Simulation summary

* Si3Ge (space group P-4m2) in which Te replaces 0.521% of the Si atoms (1.9×10²⁰ cm⁻³), ordered-alloy crystal, periodically repeated neutral dopant, C2v site next to 2 Si and 2 Ge, fixed undoped r2SCAN cell, no spin–orbit coupling: TASK on r2SCAN geometries (remark: not checked against measurements; another form is close in energy, and other methods may prefer it; its carriers are neither clearly free nor bound) Te contribution to the conduction band minimum 1.7 %, conduction band edge spin splitting (minority minus majority) 0.008 eV